Simulation summary

Task: estimate the HISS result for a neutral Se vacancy (site 6 of 7) in In2Ga6Se7S (space group P3m1) (48-atom cell).
Answer: calculated maximum gap around the Fermi energy 1.044 eV and calculated ε(lowest unoccupied) − ε(highest occupied) 1.044 eV

Q: What does PBEsol give for a Ba-on-La substitution in La-Ir-Cu compound La$_{2}$Ir$_{2}$Cu (space group C2/m) (substitution level 1/12) (remark: doubtful: it relaxed to a cell whose proportions differ from the given one's by over 8%)?
A: The substitution energy E$_{sub}$ is 1.28 eV.

Task: estimate the PBEsol result for tantalum tungsten germanide (TaWGe) (space group P$\bar{6}$2m).
Answer: atomic volume 15.8 Å^3/atom

Q: What does PET-OMAD-S (machine-learned potential) give for AgBr3 (space group R-3m)?
A: The ΔH$_{f}$ is -0.29 eV/atom.

Task: estimate the TASK result for Ga$_{3}$BP$_{4}$ (space group P$\bar{4}$m2).
Answer: calculated maximum gap around the Fermi energy 1.226 eV and calculated ε(lowest unoccupied) − ε(highest occupied) 1.226 eV

Q: What does r2SCAN give for Ti$_{3}$SiO (space group Cmcm)?
A: The calculated energy gap is 0.00 eV.

Task: estimate the r2SCAN result for potassium chromium hydride (K$_{3}$CrH$_{6}$) (space group Fm$\bar{3}$m) (remark: doubtful).
Answer: largest local magnetic moment (spin contribution) 2.321 μ_B

Task: estimate the LDA result for the (110) face of chromium tin sulfide (Cr$_{4}$SnS$_{8}$) (space group F$\bar{4}$3m) (film 10.6 angstroms in thickness).
Answer: DOS near E$_{F}$ (about ±0.2 eV) 0.425 states/eV per atom, spin polarization near the Fermi level 87.52 % and largest local magnetic moment (spin contribution) 2.917 μ_B

Q: What does PBEsol give for CeCuOTe (space group P4/nmm)?
A: The ΔH$_{f}$ is -1.76 eV/atom.

Q: What does PET-OMat-S (machine-learned potential) give for the Ba-La-Co compound BaLa$_{2}$Co (space group P$\bar{3}$m1)?
A: The bulk modulus B is 19 GPa.

Q: What does PBEsol give for the (11$\bar{2}$0) face of strontium bismuth oxide (SrBi$_{2}$O$_{6}$) (space group P$\bar{3}$1m) (film 11.2 angstroms in thickness)?
A: The conduction band minimum below the vacuum level is 6.20 eV.

Task: estimate the r2SCAN result for a neutral Ba vacancy (next to 3 Ag and 2 Pt) in Ba4PtAg2 (space group P-1) (35-atom cell).
Answer: DOS near E$_{F}$ (about ±0.4 eV) 0.606 states/eV per atom

Task: estimate the HSE06 result for a neutral Te monovacancy (site 6 of 10) in Ge$_{2}$Bi$_{2}$Te$_{5}$ (space group P1) (36-site supercell).
Answer: calculated maximum gap around the Fermi energy 0.496 eV and calculated ε(lowest unoccupied) − ε(highest occupied) 0.496 eV

Task: estimate the PBEsol result for a (110) film of V5Cr3 (about 8 Å thick, with Ti for the outermost Cr) (remark: doubtful).
Answer: DOS near E$_{F}$ (about ±0.2 eV) 1.363 states/eV per atom

Q: What does OFR2 give for the W-Ta-Mo compound W$_{5}$Ta$_{3}$Mo (space group Imm2)?
A: The DOS near E$_{F}$ (about ±0.4 eV) is 0.493 states/eV per atom.

Q: What does PET-OMAD-S+D3(BJ) (machine-learned potential) give for a nanosheet of NbSe$_{2}$Br$_{2}$ (space group C2/m) (thickness 1 layer)?
A: The cleavage energy is 0.51 J/m^2.